DFT results

formula, system, theory, remark, "r_max(W–Cl), adsorbate-internal bonds [angstrom]", intramolecular W–O bond length of the adsorbed species [angstrom]
WOCl4_ad on the Si termination of tetragonal WSi2(112) already bearing Cl adatoms at an areal density of 6.4 nm⁻², slab area 1.24 × 10⁻¹⁴ cm² per cell, rev-vdW-DF2, the surface itself rearranges; the layer has a lower arrangement that the search missed; may include a further rebuilding of the surface, 2.36, 1.69